DFT results

Task: estimate the HSE06-D3//r2SCAN+rVV10 result for ClF3 adsorbed on Si(111), with one H on each top Si atom (coverage 0.87 per nm², reacted: split into FCl (unbound) and 2 × F (on Si), 2 Cl-F bonds opened) (remark: not checked against measurements; other products may be lower).
Answer: reactive adsorption energy relative to the gas-phase molecule (negative = exothermic) -6.19 eV

Q: What does ωB97M-V//r2SCAN+rVV10 give for CO2 adsorbed on dried amorphous SiO2, with strained, exposed Si and 1.4 free OH per nm² (coverage 0.69 per nm², reacted: 1 of its O on 1 Si, its C on 1 O, inserted into a surface bond, and in the surface 1 Si-O bond opened and 1 Si-O bond formed) (remark: the same calculation in r2SCAN+rVV10 missed its lab check; one small patch, and a learned potential made the glass; the surface is metastable, as it has a lower form; other products may be lower)?
A: The reactive adsorption energy relative to the gas-phase molecule (negative = exothermic) is -0.97 eV.